(0001)-oriented β-Si3N4 with 6.0 NH2 and 6.0 NH surface species per nm², band of the antisymmetric N-H stretch of NH2 bonded to Si (one mode per cell) at the reacting site after the step N-HfCl(NH2)2* + NH3 → N-Hf(NH2)3* + HCl (earlier: HfCl4 binds at N-H and loses Cl as HCl, then NH3 replaces the grafted group's Cl with NH2, releasing HCl (twice)), supercell cross-section 1.5 nm² by r²SCAN+rVV10 (remark: not checked against measurements; the product may have lower forms) => out-of-plane IR intensity per cell 0.5 km/mol
α-cristobalite SiO2(101) surface with 4.9 single silanol groups per nm², band of the O-H stretch of hydrogen-bonded OH bonded to Si (one mode per cell) at the reacting site after the step O-SiMe3* + MgCp2 → O-Mg(C5H5)* + Si(C5H5)Me3 (earlier: SiMe3(NMe2) binds at O-H and loses NMe2 as HNMe2), supercell cross-section 1.6 nm² by rev-vdW-DF2 (remark: not checked against measurements; the product may have lower forms) => out-of-plane IR intensity per cell 3.7 km/mol
amorphous InGaZnO4 with a surface OH density of 6.9 nm⁻², band of the bend of OH bonded to Al, Ga and In (the lower in wavenumber of 2 such; one mode per cell) at the reacting site after the step O-H* + O-AlMe2* → (O)2AlMe* + CH4 (earlier: AlMe3 monomer binds at O-H and loses Me as CH4), supercell cross-section 1.2 nm² by DFT (PBEsol) (remark: not checked against measurements; one small patch, and a learned potential made the glass; another conformer than in r2SCAN+rVV10; the product may have lower forms) => out-of-plane IR intensity per cell 0.8 km/mol
bare Ru(0001), band of the wag of CH2 bonded to C and three Ru (one mode per cell) at the reacting site after the step ZnEt2 → ZnEt* + Et*, 1.0 nm² cell by rev-vdW-DF2 (remark: not checked against measurements; the product may have lower forms) => out-of-plane IR intensity per cell 0.0 km/mol
silicon (001) (clean, 2x1 reconstruction), band of the umbrella of CH3 bonded to Si (one mode per cell) at the reacting site after the step SiH3CH3(g) → SiH2CH3* + H* (at neighbouring atoms of two dimers in one row (bare Si and bare Ge)), supercell cross-section 2.4 nm² by r²SCAN+rVV10 (remark: not checked against measurements; the product may have lower forms) => out-of-plane IR intensity per cell 2.1 km/mol
clean Pt(111), band of the antisymmetric Mo-Cl stretch of Cl bonded to Mo (one mode per cell) at the reacting site after the step MoO2Cl2 → MoOCl2* + O*, supercell cross-section 1.1 nm² by r²SCAN+rVV10 (remark: not checked against measurements; the product may have lower forms) => out-of-plane IR intensity per cell 0.2 km/mol
θ-TaN(0001), with a full layer of NH in the places of the next N, band of the bend of NH bonded to three Ta (mixed with the symmetric Ta-N stretch of NH bonded to three Ta; the 2nd highest in wavenumber of 3 such; 10 modes per cell), supercell cross-section 0.9 nm² by r²SCAN+rVV10 (remark: not checked against measurements; an idealized termination) => out-of-plane IR intensity per cell 0.0 km/mol
hydroxyl-terminated monoclinic HfO2(-111) with 2.3 terminal and 2.3 bridged OH per nm², band of the skeletal bend at C bonded to three C and Ru (2 modes per cell) at the reacting site after the step O-H* + Ru(EtCp)(dmpd) → O-Ru(EtCp)* + Hdmpd (dmpd = 2,4-dimethylpentadienyl), supercell cross-section 1.3 nm² by r²SCAN+rVV10 (remark: not checked against measurements; the product may have lower forms) => out-of-plane IR intensity per cell 3.6 km/mol